r2SCAN+rVV10 predicts that Ag2GeTeS2 in Imm2, #44 has a magnetic moment of 0.00 μB per atom.

r2SCAN+rVV10 gives Hg3Sb2O2F12 in R-3m, #166 a magnetic moment of 0.00 μB per atom.

r²SCAN gives the (100) face of BiP7 in P2_13, #198 an ionization potential (IP) of 5.50 eV.

r²SCAN gives CaTa2Ru3 in P4/mmm a bulk modulus B0 of 152 GPa.

r2SCAN+rVV10 predicts that Ga3Al2O6(AsO4) in R-3 has a shear elastic modulus of 80 GPa and an E of 203 GPa.

r²SCAN predicts that V4Mo3Tc in I4/mmm, #139 has a magnetic moment of 0.00 μB per atom.

r²SCAN predicts that Mg6TiO8 in Fm-3m, #225 has a magnetic moment of 0.00 μB per atom.

RPBE gives the (010) face of Nd4SnBiON in Pmn2_1, #31 a N adsorption energy (RPBE) of -0.60 eV.

r²SCAN gives the (111) face of Zr3TiO in Pm-3m, #221 a surface energy per unit area of 1.87 J m-2.

HSE predicts that LiGaGeSe4 in I-4 has a computed minimum direct energy gap of 2.93 eV and a computed band gap with SOC of 2.72 eV.

HSEsol gives S3O8 in P1 an average volume per atom of 17.5 A^3/atom.

r²SCAN predicts that ScIn3O6 in R3 has a shallow-donor binding energy in the hydrogenic effective-mass approximation of 26.2 meV, an effective Bohr radius of a hydrogenic donor of 20.1 Å and a static relative permittivity εr screening a point charge of 13.6.